Formula & Symmetry & Case & Method & Remark & Strain perpendicular to the (001) plane [%] \\
\hline
TiAuCu$_{2}$ & P4/mmm & (001) in-plane biaxial strain of -1% & DFT-PBEsol & - & 1.426 \\
PtCu$_{3}$Al$_{4}$ & P4/mmm & (001) in-plane biaxial strain of +1.5% & DFT-PBEsol & - & -1.683 \\
YCd$_{4}$PO$_{4}$ & P4/mmm & (001) in-plane biaxial strain of +1.6% & DFT-PBE & - & -1.044 \\
TiHfCN & P4/mmm & (001) in-plane biaxial strain of +1.5% & DFT-PBE & - & -0.638 \\
In$_{4}$P$_{2}$AsSb & P$\bar{4}$m2 & (001) in-plane biaxial strain of +0.75% & DFT-PBEsol & - & -0.836 \\
Pd3As & I-4 & -2% biaxial strain in the (001) plane & DFT (r2SCAN) & - & 3.138 \\
ordered Si$_{0.5}$Ge$_{0.5}$ & I$\bar{4}$m2 & (001) in-plane biaxial strain of -0.8% & DFT-PBEsol & - & 0.623 \\
Ba$_{2}$PbSnO$_{6}$ & P4/mmm & (001) in-plane biaxial strain of +1% & DFT (r2SCAN) & - & -0.550 \\
Sr$_{2}$TiNbO$_{6}$ & P4/mmm & (001) in-plane biaxial strain of -1% & DFT-PBE & - & 0.583 \\
ZrTi2N3 & I4/mmm & -2% biaxial strain in the (001) plane & DFT-PBEsol & - & 0.876 \\
copper & - & (001) in-plane biaxial strain of +2% & DFT-PBEsol & doubtful & -2.703 \\
ZnGeSn$_{2}$N$_{4}$ & I$\bar{4}$ & (001) in-plane biaxial strain of -1.6% & DFT-PBEsol & - & 2.244 \\
Sr$_{2}$HfTiO$_{6}$ & I4/m & (001) in-plane biaxial strain of +0.75% & DFT-PBE & - & -0.447 \\
ordered Ga$_{0.5}$Al$_{0.5}$P & P$\bar{4}$m2 & (001) in-plane biaxial strain of +1% & DFT-PBE & - & -0.909 \\
HfTa$_{2}$Nb$_{2}$N$_{5}$ & I4mm & (001) in-plane biaxial strain of +0.8% & DFT-PBEsol & - & -0.385 \\
La$_{2}$Sb & I4/mmm & (001) in-plane biaxial strain of +0.8% & DFT-PBEsol & - & -0.498 \\
Na$_{2}$HgO$_{2}$ & I4/mmm & (001) in-plane biaxial strain of +0.8% & DFT-PBE & - & -0.206 \\
monoclinic hafnium dioxide & P2$_{1}$/c & (001) in-plane biaxial strain of +1% & DFT-PBE & - & -0.873 \\
ordered CdS$_{0.5}$Se$_{0.5}$ & P$\bar{4}$m2 & (001) in-plane biaxial strain of +3% & DFT-PBEsol & - & -4.580 \\
In$_{2}$BAlN$_{4}$ & I$\bar{4}$ & (001) in-plane biaxial strain of -1% & DFT-PBEsol & - & 1.224 \\
L10 NiFe & P4/mmm & (001) in-plane biaxial strain of -1.2% & DFT-PBEsol & - & 1.181 \\
MgPb$_{3}$O$_{4}$ & I4mm & (001) in-plane biaxial strain of +0.75% & rev-vdW-DF2 & - & -1.397 \\
HfTi2VO8 & P-4m2 & +2.4% biaxial strain in the (001) plane & DFT-PBEsol & - & -3.004 \\
La$_{2}$Mn$_{3}$AuSi$_{4}$ & P$\bar{4}$m2 & (001) in-plane biaxial strain of +1.5% & DFT (LDA) & - & -1.991 \\
lanthanum orthoniobate & I4$_{1}$/a & (001) in-plane biaxial strain of -1.5% & DFT-PBEsol & - & 1.418 \\
ordered Hf$_{0.25}$Zr$_{0.75}$N & P4/mmm & (001) in-plane biaxial strain of -2.4% & DFT-PBE & - & 1.151 \\
MnFePd3Ni3 & P4mm & -0.5% biaxial strain in the (001) plane & DFT-PBEsol & - & 0.613 \\
Pb$_{2}$MgMoO$_{6}$ & I4/m & (001) in-plane biaxial strain of -2% & DFT-PBE & - & 2.248 \\
C16 Zr2Ni & I4/mcm & -0.8% biaxial strain in the (001) plane & DFT-PBE & - & 0.932 \\
bilayer Ruddlesden-Popper Sr$_{3}$Mo$_{2}$O$_{7}$ & - & (001) in-plane biaxial strain of -2% & DFT-PBE & - & 1.620 \\
Pd$_{3}$Ni$_{4}$Ge$_{4}$Si & I4mm & (001) in-plane biaxial strain of +1% & DFT (r2SCAN) & - & -0.836 \\
TaVRu$_{2}$ & P4/mmm & (001) in-plane biaxial strain of -1.5% & DFT (r2SCAN) & - & 1.711 \\